Mg4Au3Ga (P4/mmm), neutral Au on the Ga site (Au_Ga), relative to the pure elements, supercell of 32 atoms
functional: PET-OMat-S (machine-learned potential)
formation energy: -0.82 eV

W5Mo5Ge6 (P1), neutral Ge-site vacancy (V_Ge) (next to 5 Mo and 5 W), relative to the pure elements, supercell of 32 atoms
functional: r2SCAN+SOC
remark: doubtful: it includes the strain energy of another functional's geometry
formation energy: 1.79 eV

KInH (R-3m), neutral Kr interstitial, 24-atom cell, from the pure elements
functional: HSE06
remark: doubtful: it includes the strain energy of another functional's geometry
formation energy: 0.53 eV

Hf3Ta3NbC7 (P1), neutral Hf-site vacancy (V_Hf) (site 3 of 3), 28-atom simulation cell
functional: PBEsol
remark: doubtful: it relaxed to a cell whose proportions differ from the given one's by over 8%
density of states within about 0.4 eV of the Fermi level: 0.242 states/eV per atom

sodium diselenide (P63/mmc), (11-20) slab, 11.6 Å slab
functional: LDA
ionization energy: 4.34 eV

CaAg2Se2 (P-3m1), (11-20) slab, 4.3 Å slab
functional: HSE06
calculated band gap: 2.15 eV

corundum-type In2O3 (R-3c), Li substituting for In, 25% Li
functional: mTASK
net spin moment of the cell: 2 μB
largest spin moment on one atom: 0.420 μB

Cs2AgAuTe2 (P-6m2), (11-20) slab, 4.7 Å slab
functional: PET-MAD-S 1.6 (machine-learned potential)
surface energy: 0.19 J/m²

Zr2TiGeO8 (Cmm2), neutral Ge on the Zr site (Ge_Zr) (site 1 of 2), relative to the pure elements, supercell of 24 atoms
functional: vdW-DF3-opt1
formation energy: 6.03 eV

W4STe7 (Pm), neutral W vacancy (site 3 of 4), 24-atom cell, from the pure elements
functional: r2SCAN+rVV10+SOC
remark: doubtful: it includes the strain energy of another functional's geometry
formation energy: 2.58 eV

VFe2PdPt5 (Fmm2)
functional: PBEsol
remark: doubtful
formation energy: -0.33 eV per atom

InSiTeS2, 2D form
functional: vdW-DF3-opt2
electron affinity: 4.54 eV

TiNbWAl (P4mm), (110) surface, 6.9 Å film
functional: r2SCAN
surface energy: 2.42 J/m²

IrPTe (P213), (001) slab, 9.0 Å slab
functional: PBEsol
ionization energy: 4.90 eV

AgZn2AlO4 (I-42m)
functional: DD-r2SCANH
calculated widest gap near the Fermi level: 2.877 eV
calculated gap between filled and empty levels: 2.877 eV

CdHg2Zn2Te5 (R3m), (010) slab, 6.7 Å slab
functional: r2SCAN+SOC
remark: doubtful: it includes the strain energy of another functional's geometry
surface energy: 0.23 J/m²

Ag3PO4 (R3c), neutral Ag vacancy, 32-atom cell, from the pure elements
functional: PBEsol
formation energy: 0.35 eV

PtPd (P-6m2), neutral Pt-site vacancy (V_Pt), 36-atom simulation cell
functional: HSE06
density of states within about 0.4 eV of the Fermi level: 1.169 states/eV per atom

BaAgZn2 (R3m)
functional: HSE06
density of states within about 0.2 eV of the Fermi level: 0.478 states/eV per atom
mean Fermi velocity: 6.563 10⁵ m/s

CaAu2Zn2Ga2 (R-3m), Al substituting for Zn, 1 in 8
functional: PET-OMat-S (machine-learned potential)
substitution energy: -0.23 eV

CaCu2Zn2 (I4/mmm), neutral Zn vacancy, 25-atom cell, from the pure elements
functional: PET-OMAD-S (machine-learned potential)
formation energy: 1.04 eV

MgCdZn3Te5, (010) thin film, ~9 Å thick, indexed on the ordered crystal's axes, outermost Te replaced by Se
functional: r2SCAN
ionization energy: 5.73 eV

Au3GaAl2 (P21/m), neutral Al interstitial (Al_i), 24-atom simulation cell
functional: rMS-RPBEl
density of states within about 0.4 eV of the Fermi level: 0.231 states/eV per atom

stannite-type Cu2HgSnTe4, W atom occupying a Sn lattice site (W_Sn), substitution level 1/4
functional: r2SCAN
substitution energy: 2.33 eV